Pt₃PdSi₄ [Pm, #6]
functional: PET-OMat-S (machine-learned potential)
shear modulus (Hill average): 48.92 GPa
Young's modulus (Hill average): 133.7 GPa